DFT results

crystal & symmetry & case & lab value & method & remark & result \\
\hline
ScTa3Zr2 & P-62m & - & - & DFT-PBEsol & - & frequency of the lowest Γ-point optical mode (negative values denote imaginary frequencies) -46.23 cm-1 \\
Nb₃Cu₂ & I4/mmm, tetragonal & - & - & DFT-r2SCAN & - & volumetric mass density 8.615 g/cc; mean distance to the closest neighbouring atom 2.679 Å; lattice constant a 3.285 Å; unit cell dimension c 14.49 Å; average nearest-neighbor distance at the 14-coordinate Nb site 2.946 Å \\
MgRuGa & Pmmm, orthorhombic & - & - & r2SCAN+rVV10 & - & average DOS within approximately ±0.2 eV of the Fermi level 0.563 states/eV per atom; mean Fermi speed 4.775 10⁵ m/s \\
Ag₂Sn & C2/c, monoclinic & - & - & DFT-r2SCAN & - & formation enthalpy 0.07 eV per atom \\
SrMg2BiSb & Cmcm & - & - & optB88-vdW & doubtful & direction-averaged hole mass mh (harmonic mean) 0.295 m₀ \\
Mg₂CoAl₃ & P6₃/mmc, hexagonal & - & - & PET-OMat-S (machine-learned potential) & - & formation enthalpy -0.20 eV per atom \\
Al5As3Sb2 & R3m & - & - & MS0 & doubtful & me* 0.35 m₀ \\
cubic diamond (C) & - & [110], [001] shear strain component = +1.5% & unstrained C (diamond, Fd-3m): thermal conductivity 2000 W/(m K) & PET-OMAD-S (machine-learned potential) & - & average lattice thermal conductivity at 300 K 2050 W m-1 K-1; orientation-averaged phonon thermal conductivity at 300 K for isotopically pure material 2753 W m-1 K-1 \\